Calculated properties

RbCsAs2H2 (space group Cm, #8) / LDA (remark: doubtful: it includes the strain energy of another functional's geometry) / mixing energy relative to CsAsH and RbAsH in the C2/m structure 5.408 meV atom⁻¹